First-principles data

NiRhIO6 (P-31c) / DFT (r2SCAN) / DOS effective mass m_d* of the conduction band: 4.5 m0 / effective DOS N_c (T = 300 K): 2.4e+20 per cm³ / energy of the next same-spin conduction band above the lowest conduction band: 0.22 eV / hole mass: 4.4 m0 / density of states effective mass of holes: 13 m0 / effective density of states for holes at T = 300 K: 1.2e+21 per cm³